Calculations on a Si atom (in ISi; bonded to I, and to 3 Rh of the surface) of reacted SiI4 (split into ISi (on Rh) and 3 × I (on Rh)) on bare Rh(111) (coverage 1.01 per nm²) with r2SCAN+rVV10 (remark: other products may be lower) yield a Si-I bond distance of 2.45 Å, a bond length between adsorbate Si and surface Rh of 2.27 Å and a vertical offset Δz from the highest non-H atom of the pre-adsorption surface of 1.7 Å.

Calculations on a Si atom (in ISi; bonded to I, and to 2 Ru of the surface) of reacted SiI4 (split into ISi (on Ru) and 3 × I (on Ru)) on bare RuAl(110) (coverage 1.00 per nm²) with r2SCAN+rVV10 (remark: other products may be lower) yield a Si-I bond distance of 2.45 Å, a distance from Si to the nearest surface Ru atom of 2.21 Å, a max. Si-Ru bond length (adsorbate-substrate) of 2.30 Å and a vertical offset Δz from the highest non-H atom of the pre-adsorption surface of 1.8 Å.